First-principles data

monoclinic ZnPb$_{3}$STe$_{2}$Se [Pm], +2.4% axial strain in the [001] direction | hybrid DFT (HSE06) | longest distance from S to its first shell of neighbours: 2.839 Å | mean transverse strain: -0.667 %
orthorhombic Zn$_{2}$MgS$_{2}$Te [Imm2], -2.4% axial strain in the [100] direction | DFT (r2SCAN) | longest distance from S to its first shell of neighbours: 2.453 Å | mean transverse strain: 0.668 %
orthorhombic Be$_{2}$Cd$_{2}$S$_{3}$Se [Amm2], P = 2.5 GPa | DFT (r2SCAN) | longest distance from S to its first shell of neighbours: 2.148 Å | change in volume: -3.208 %
monoclinic GaInSTe [Pm], (001) in-plane biaxial strain of +1% | DFT-PBEsol | longest distance from S to its first shell of neighbours: 2.570 Å | strain normal to the (001) plane: -0.449 %
orthorhombic Ca$_{2}$SrSSe$_{2}$ [Immm], (001) in-plane biaxial strain of -2.4% | DFT (r2SCAN) | longest distance from S to its first shell of neighbours: 2.919 Å | strain normal to the (001) plane: 1.536 %
monoclinic Be$_{2}$Li$_{3}$NaS$_{4}$ [Cm], P = 4 GPa | hybrid DFT (HSE06) | longest distance from S to its first shell of neighbours: 2.122 Å | change in volume: -7.329 %
orthorhombic GaInS$_{3}$ [Cmc2$_{1}$], -3% axial strain in the [100] direction | r2SCAN+D3(BJ) | longest distance from S to its first shell of neighbours: 2.651 Å | mean transverse strain: 0.951 %
triclinic Ga$_{2}$ZnSTe$_{2}$Se [P1] | DFT (r2SCAN) | longest distance from S to its first shell of neighbours: 2.384 Å